Computed values

Compound & Space group & Functional & Remark & net magnetic moment μ [μB per atom] \\
\hline
Ca$_5$SnS$_6$ & P$\bar{3}$m1 & HSE06+D3 & - & 0.00 \\
V13S16 & P-1 & r2SCAN meta-GGA & - & 0.00 \\
Ta$_2$VO$_3$(AsO$_4$)$_3$ & P2/c & r2SCAN+D4 & - & 0.00 \\
YFeAl2 & Cmcm & r2SCAN meta-GGA & - & 0.53 \\
Pr2Ru3Ge5 & P4/mnc & r2SCAN meta-GGA & 4f moments left out & 0.00 \\
Na6Cd4(O2)(SO4)6 & P3 & r2SCAN meta-GGA & - & 0.00 \\
Ti$_3$MoN$_4$ & Cmmm & r2SCAN meta-GGA & - & 0.00 \\
CoHPO$_3$·H$_2$O & Pnma & r2SCAN+U+rVV10 & - & 0.00 \\
thorium dinitride & C2/m & r2SCAN meta-GGA & - & 0.00 \\
Sc$_3$Ta$_2$S$_{10}$ & C2/m & r2SCAN+D4 & - & 0.00 \\
Cu19Sn20I & R-3m & r2SCAN+rVV10 & - & 0.00 \\
calcium dihydride & P$\bar{3}$m1 & HSE06+D3 & - & 0.00 \\
Ba$_2$ZrSe$_2$S$_2$ & Pnma & r2SCAN meta-GGA & - & 0.00 \\
LiSr$_2$AlAs$_2$Se & P2/m & r2SCAN meta-GGA & - & 0.00 \\
MgNi7Ge4O16 & R-3m & HSE06 hybrid DFT & the magnetic order is undecided & 0.07 \\
NdAlO3 & I4/mcm & r2SCAN meta-GGA & 4f moments left out & 0.00 \\
divanadium pentoxide & Pnnm & r2SCAN meta-GGA & - & 0.00 \\
MoSi$_{63}$ & P$\bar{4}$3m & r2SCAN meta-GGA & - & 0.00 \\
KLaTiOF$_6$ & P2$_1$ & r2SCAN meta-GGA & - & 0.00 \\
Lu$_3$Y$_4$Pd$_4$ & P4/mbm & r2SCAN meta-GGA & the magnetic order is undecided & 0.23 \\
La$_4$MgNi & F$\bar{4}$3m & DFT (PBEsol) & - & 0.00 \\
YScGa$_2$ & Cmcm & r2SCAN meta-GGA & - & 0.00 \\
WGe & P4/mmm & r2SCAN meta-GGA & - & 0.00 \\
La2AcS4 & Cmcm & DFT (PBEsol) & - & 0.00 \\